Simulation summary

elementary step CH3CH(CH3)OH* ⟶ CH3CH(CH2)OH* + H* on a Ru(0001) surface precovered with hexafluoroacetylacetonate at 1.3 nm⁻², 1.59 nm² cell, hfac: hexafluoroacetylacetonate by rev-vdW-DF2 (remark: this method missed its lab check on clean surfaces' barriers; any barrier to entering the layer is left out) => transition-state energy relative to the gas-phase reactant -0.82 eV